Calculated properties

monoclinic HfO2 (P21/c), Ru on Hf's site by r²SCAN with HSE06 band edges (remark: less sure for a partly filled d or f shell; the host's gap may be too narrow) -> ε(2+/+) − Ev 0.70 eV, Ec − ε(2+/+) 4.98 eV, ε(+/0) − Ev 2.00 eV, Ec − ε(+/0) 3.69 eV, ε(0/-) − Ev 2.81 eV, Ec − ε(0/-) 2.88 eV
4H-carborundum, Si-site Mo, on the quasi-cubic site of Si, net spin 1 μB at charge +1 and 2 μB at charge 0 by DD-r²SCAN -> ε(+/0) − Ev 1.24 eV, Ec − ε(+/0) 2.26 eV
cubic dysprosium sesquioxide, Dy-site Ti, on the 8a site with 6 O neighbours at a mean 2.28 Å by HSE (remark: less sure for a partly filled d or f shell; the host's gap may be too narrow; this method missed its lab check) -> ε(+/0) − Ev 3.72 eV, Ec − ε(+/0) 1.76 eV
monoclinic indium gallium zinc oxide (#10), complex formed by an O self-interstitial and the H interstitial, with its cations ordered, in its lowest form at each charge by r²SCAN (remark: not checked against measurements) -> ε(+/-) − Ev 0.95 eV, pressure coefficient of the (+1/-1) transition level relative to the valence band maximum -10 meV/GPa, shift per unit pressure of the (+1/-1) trap depth measured from the conduction band edge, EC − ET 30 meV/GPa
C interstitial inside the layer of free-standing monolayer 1T-SnS2 by rev-vdW-DF2 (remark: the same atoms are lower as another defect; such values missed their lab check) -> ε(-/2-) − Ev 2.18 eV, Ec − ε(-/2-) -0.70 eV, defect level ε(-1/-2) with respect to the vacuum level -4.77 eV
θ-Al2O3 (C2/m), F on O's site next to a vacancy of Al, in its lowest form at each charge by DD-r²SCAN (remark: not checked against measurements) -> ε(0/-) − Ev 2.19 eV, pressure coefficient of the (0/-1) transition level relative to the valence band maximum -12 meV/GPa, shift per unit pressure of the (0/-1) trap depth measured from the conduction band edge, EC − ET 58 meV/GPa
N_S in a puckered SnS single layer without substrate by r²SCAN+rVV10 with spin–orbit coupling (remark: such values missed their lab check) -> ε(+/0) − Ev 0.04 eV, Ec − ε(+/0) 1.74 eV, defect level ε(+1/0) with respect to the vacuum level -4.92 eV, ε(0/-) − Ev 0.54 eV, Ec − ε(0/-) 1.25 eV, defect level ε(0/-1) with respect to the vacuum level -4.43 eV
an extra Cd atom in hydrogenated amorphous silicon nitride (SiN:H) with 20% H, mean over cells' lowest sites by r²SCAN (remark: not checked against measurements; the glass is a bond-switching model) -> ε(2+/0) − Ev 1.47 eV
substitutional O2 on the Se site in freestanding single-layer 1T-HfSe2 by dielectric-dependent range-separated hybrid r²SCAN (remark: the same atoms are lower as another defect; such values missed their lab check) -> ε(0/2-) − Ev 1.07 eV, Ec − ε(0/2-) 0.99 eV, defect level ε(0/-2) with respect to the vacuum level -5.43 eV
substitutional C on the Se site of freestanding single-layer Janus MoSSe (2H phase) by rev-vdW-DF2 (remark: such values missed their lab check) -> ε(0/-) − Ev 1.24 eV, Ec − ε(0/-) 0.37 eV, defect level ε(0/-1) with respect to the vacuum level -4.62 eV
diamond-cubic germanium (#227), Ag substitutional, net spin 1 μB at charge -2 and 0 μB at charge -3 by r²SCAN (remark: one charge would lose its carrier to a band; this method missed its lab check) -> ε(2-/3-) − Ev 0.64 eV, Ec − ε(2-/3-) -0.20 eV
adatom of H on the S face on free-standing monolayer WSSe (Janus 2H) by r²SCAN+rVV10 (remark: the same atoms are lower as another defect; such values missed their lab check) -> ε(+/0) − Ev 1.14 eV, Ec − ε(+/0) 0.71 eV, defect level ε(+1/0) with respect to the vacuum level -4.53 eV, ε(0/-) − Ev 1.83 eV, Ec − ε(0/-) 0.02 eV, defect level ε(0/-1) with respect to the vacuum level -3.83 eV
2H-aluminium nitride, Al-site Na, in its lowest form at each charge by r²SCAN (remark: not checked against measurements) -> ε(0/-) − Ev 0.94 eV, pressure coefficient of the (0/-1) transition level relative to the valence band maximum 0 meV/GPa, shift per unit pressure of the (0/-1) trap depth measured from the conduction band edge, EC − ET 42 meV/GPa
wurtzite gallium mononitride, N-site Si, net spin 1 μB at charge +2 and 2 μB at charge +1, in a metastable form at charge +2 by HISS (remark: one charge is never the lowest (negative U); the same atoms are lower as another defect; this method missed its lab check) -> ε(2+/+) − Ev 0.66 eV, Ec − ε(2+/+) 3.39 eV [experiment: GaN (P63mc): defect level below the conduction band 30.4 meV (for Si, donor, from 1s-2p transition at zero field, magneto-optical absorption), defect level below the conduction band 29 meV (for Si, donor, from zero-field 1s-2p transition energy taken as 3/4 of binding energy, magneto-optical 1s-2p+ absorption)]
monoclinic ZrO2 (P21/c), Ba on Zr's site by DD-RSH-CAM (remark: a charge may not be stable) -> ε(+/0) − Ev 1.81 eV, Ec − ε(+/0) 4.48 eV, ε(0/-) − Ev 1.94 eV, Ec − ε(0/-) 4.35 eV
intralayer Pt interstitial in free-standing monolayer 2H-MoS2 by r²SCAN+rVV10 (remark: the same atoms are lower as another defect; such values missed their lab check) -> ε(0/-) − Ev 1.74 eV, Ec − ε(0/-) 0.03 eV, defect level ε(0/-1) with respect to the vacuum level -4.42 eV
Fe-for-Hf substitution in a freestanding 1T-phase HfS2 monolayer by HSE (remark: the defect holds the carrier little better than the perfect sheet does; such values missed their lab check) -> ε(2+/+) − Ev -0.24 eV, Ec − ε(2+/+) 2.42 eV, defect level ε(+2/+1) with respect to the vacuum level -7.30 eV
hexagonal La2O3 (P-3m1), N on O's site next to a vacancy of O, in its lowest form at each charge by r²SCAN (remark: its two charges lie on unlike sites or axes; not checked against measurements) -> ε(+/0) − Ev 3.12 eV, pressure coefficient of the (+1/0) transition level relative to the valence band maximum 11 meV/GPa, shift per unit pressure of the (+1/0) trap depth measured from the conduction band edge, EC − ET -9 meV/GPa
interstitial O in amorphous In-Ga-Zn oxide (In:Ga:Zn = 3:2:1), at a site where it rests at charge 0 as a peroxide ion, with O bonded to In at 2.11 Å, In at 2.34 Å, In at 2.56 Å, and O bonded to In at 2.17 Å, In at 2.26 Å, In at 2.31 Å by r²SCAN (remark: a learned potential made the glass; not checked against measurements, and a related check on crystals missed; one site in one model; includes a lasting rearrangement of the glass) -> ε(0/2-) − Ev 0.61 eV
alpha-trisilicon tetranitride, Si-site Ge, on the 6c site with 4 N neighbours at a mean 1.74 Å by DD-RSH-CAM -> ε(0/2-) − Ev 5.85 eV, Ec − ε(0/2-) 1.40 eV
rutile tin(IV) oxide, O-site N by HSE (remark: the host's gap may be too narrow; not checked against measurements) -> ε(0/-) − Ev 2.48 eV, Ec − ε(0/-) 0.38 eV
YAl3N4 (Cm), B on Y's site, an ordered alloy by r²SCAN with HSE06 band edges (remark: the host's gap may be too narrow) -> ε(2+/0) − Ev 1.07 eV, Ec − ε(2+/0) 2.64 eV
Nb on W's site beside a vacancy of S in free-standing monolayer 2H-WS2 by HSE (remark: such values missed their lab check) -> ε(+/0) − Ev -0.26 eV, Ec − ε(+/0) 2.62 eV, defect level ε(+1/0) with respect to the vacuum level -6.37 eV, ε(0/-) − Ev 0.65 eV, Ec − ε(0/-) 1.71 eV, defect level ε(0/-1) with respect to the vacuum level -5.46 eV
tetragonal ordered Ge0.25Si0.75 (#115), Ge-site Sr, an ordered alloy by HSE (remark: this method missed its lab check) -> ε(+/0) − Ev 0.23 eV, Ec − ε(+/0) 0.69 eV, ε(0/-) − Ev 0.50 eV, Ec − ε(0/-) 0.42 eV